{"formula": "ordered LaBr2I0.5Cl0.5", "sg": "Amm2, #38", "case": "under 2 GPa", "xc": "r²SCAN", "static relative permittivity": 9.4}
{"formula": "ordered AlP0.8Sb0.2", "sg": "Cm, #8", "xc": "PBEsol", "remark": "doubtful", "static relative permittivity": 11.4}
{"formula": "MgCd2HgS4", "sg": "I-42m", "case": "-0.5% biaxial strain in the (001) plane", "xc": "r²SCAN", "static relative permittivity": 10.2}
{"formula": "MgBeCd4Se2Te4", "sg": "C2, #5", "case": "uniaxial strain ε = +1% along [010]", "xc": "r²SCAN", "static relative permittivity": 10.0}
{"formula": "ordered In0.2Al0.8As0.6P0.4", "sg": "Imm2, #44", "xc": "PBEsol", "remark": "doubtful", "static relative permittivity": 12.1}
{"formula": "MgZrIrTl", "sg": "F-43m, #216", "xc": "PBEsol", "remark": "doubtful", "static relative permittivity": 38.9}
{"formula": "Ba2ZnO2Cl2", "sg": "C2/m, #12", "xc": "PBEsol", "static relative permittivity": 12.3}
{"formula": "BaCu2S2", "sg": "I4_1/amd, #141", "case": "-1% equibiaxial strain in (001)", "xc": "r²SCAN", "static relative permittivity": 11.8}
{"formula": "Sr2BiSbO6", "sg": "C2/m, #12", "xc": "PBEsol", "static relative permittivity": 31.0}
{"formula": "KLiMgTe2", "sg": "I-4m2", "xc": "PBEsol", "static relative permittivity": 11.6}
{"formula": "SrSiO3", "sg": "P2_12_12_1, #19", "xc": "PBEsol", "static relative permittivity": 10.6, "experiment": "SrSiO3 (C2/c): static permittivity = 7 (approximate value)"}
{"formula": "Li3Tl2Br5", "sg": "C2/m, #12", "case": "+0.5% equibiaxial strain in (001)", "xc": "PBEsol", "static relative permittivity": 15.1}
{"formula": "ordered Mg0.5Zn0.5GeP2", "sg": "I-4, #82", "xc": "PBEsol", "remark": "doubtful", "static relative permittivity": 13.1}
{"formula": "Cs3RbTe2", "sg": "P-4m2", "case": "-0.75% biaxial strain in the (001) plane", "xc": "r2SCAN+D3(BJ)", "static relative permittivity": 5.6}
{"formula": "CaV2O6", "sg": "C2/m, #12", "case": "-1.5% equibiaxial strain in (001)", "xc": "PBEsol", "static relative permittivity": 10.4, "experiment": "unstrained CaV2O6 (C2/m): static permittivity = 10.2 (ceramic, microwave frequency)"}
{"formula": "BaSi6N8O", "sg": "Imm2, #44", "case": "-1.2% equibiaxial strain in (001)", "xc": "PBEsol", "static relative permittivity": 13.2}
{"formula": "ringwoodite (Mg2SiO4)", "case": "+2% equibiaxial strain in (110)", "xc": "PBEsol", "static relative permittivity": 8.6, "experiment": "unstrained Mg2SiO4 (forsterite, orthorhombic, Pnma): static permittivity = 6.2"}
{"formula": "CsHF", "sg": "C2/m", "xc": "PBEsol", "static relative permittivity": 6.4}
{"formula": "alpha-Bi2O3", "case": "under 5 GPa", "xc": "PBEsol", "static relative permittivity": 32.5, "experiment": "Bi2O3 (P21/c) at ambient pressure: static permittivity = 18.2 (298 K, at 2 MHz)"}
{"formula": "ordered Mg0.4Cd0.6Se", "sg": "I-4m2, #119", "case": "+1% (001) biaxial strain, out-of-plane dimension fixed", "xc": "PBEsol", "remark": "doubtful", "static relative permittivity": 9.5}
{"formula": "ordered Mg0.25Cd0.75S0.75Se0.25", "sg": "P3m1, #156", "case": "+2.4% equibiaxial strain in (0001)", "xc": "PBEsol", "remark": "doubtful", "static relative permittivity": 9.5}
{"formula": "Ca4Po3Te", "sg": "Pm-3m, #221", "case": "+3.6% equibiaxial strain in (001)", "xc": "r²SCAN", "static relative permittivity": 15.1}
{"formula": "InSc3O6", "sg": "R-3, #148", "xc": "PBEsol", "static relative permittivity": 16.3}
{"formula": "InGaSSe2", "sg": "Cc, #9", "case": "-1.5% (010) biaxial strain, out-of-plane dimension fixed", "xc": "r²SCAN", "static relative permittivity": 10.9}